First-principles data

1. an isolated pair of neutral Sc and Lu atoms, lowest electronic state found, relative to the separate atoms: scalar-relativistic MP2 (remark: not checked against measurements) V(r = 0.45 Å) 2679.1 eV, V(r = 0.5 Å) 1903.9 eV, V(r = 0.6 Å) 1033.6 eV, V(r = 0.7 Å) 596.5 eV, V(r = 0.8 Å) 350.6 eV, V(r = 0.9 Å) 208.7 eV